Simulation summary

According to r²SCAN+U, SrFeRuO6 in P312, No. 149 has a root-mean-square displacement of oxygen along the c axis at 298 K of 0.097 Å and a root-mean-square displacement of oxygen perpendicular to the c axis at 298 K of 0.088 Å.
At the r²SCAN+rVV10 with HSE06 band edges level, Fm-3m GeTe(100) on R3m ZrCl2(0001) (remark: this method missed its lab check) shows a valence-band edge of GeTe above that of ZrCl2 of 0.25 eV and a conduction-band edge of GeTe above that of ZrCl2 of -0.85 eV.